Computed values

formula  space group  functional  remark  formation energy [eV per atom]
Na3LiBr2Cl2  Cmm2  DFT-PBE  -  -1.69
Sn3Ge3Se3TeS2  Amm2  RPBE  doubtful: it includes the strain energy of another functional's geometry  -0.16